trigonal Na2SrO2(11-20) slab (P-3m1), 9.4 Å slab
functional: HSE06
theoretical minimum direct band gap: 2.983 eV

rhombohedral Ca2Mg3Ga (R-3m), indium-for-gallium substitution, 1 in every 4 substituted
functional: OFR2
remark: doubtful: it includes the strain energy of another functional's geometry
ΔE_sub: -0.25 eV

tetragonal Sc9HfAl2 (P4/mmm), neutral scandium vacancy (site 4 of 4), 24-atom supercell, elemental reference states
functional: SevenNet-0 (machine-learned potential)
E_f: 1.38 eV

monoclinic Zr5S2(001) slab (C2/c), 9.6 Å slab
functional: LDA
remark: doubtful: it includes the strain energy of another functional's geometry
E_surf: 1.94 J/m²

Ba4CrCuF12 (C2/m)
functional: r2SCAN
remark: doubtful: two programs disagree under PBEsol
largest local spin magnetic moment μ_spin: 2.864 μ_B

Mn2Co8Al3In3 (Pm)
functional: SevenNet-0 (machine-learned potential)
enthalpy of formation: -0.17 eV/atom

tetragonal Ba5O4 (I4/m)
functional: AM05
DOS within ~0.2 eV of EF: 0.320 states/eV per atom

Sn3Ge2 (Cm), Si substituting for Ge (next to 4 Ge and 4 Sn), 8.33% Si
functional: PBEsol
DOS within ~0.4 eV of EF: 0.442 states/eV per atom

monoclinic MnVB6 (Cm)
functional: MACE-MPA-0 (machine-learned potential)
enthalpy of formation: -0.37 eV/atom

cubic Ti4Ir7Ge6 (Im-3m), neutral germanium-on-titanium antisite defect, 34 atoms per supercell
functional: LDA
remark: doubtful: the average over energy may be far from the value at the Fermi level itself, and can even change the other way
DOS within ~0.4 eV of EF: 0.565 states/eV per atom

monoclinic ordered InSn0.5Ge0.5Te2 (P2/m), neutral germanium vacancy, 32-atom supercell, elemental reference states
functional: PBEsol
E_f: 0.18 eV

InGa2AlP4 (I-4), Cd substituting for Al, 1 in 4
functional: PET-OMAD-S (machine-learned potential)
ΔE_sub: 1.56 eV